Computed values

- Mg2Si in Fm-3m, on the r2SCAN+rVV10 structure: DFT (r2SCAN) (remark: of the electrons alone, at long wavelengths) real part of the refractive index 3.57, birefringence 0.000 [experiment: refractive index 4 (at 550 nm, approximate value)]